{"compound": "La4InTe3 (100)", "space_group": "I4/mmm", "system": "film 12.8 angstroms in thickness", "method": "BLYP", "work function Φ [eV]": 2.50}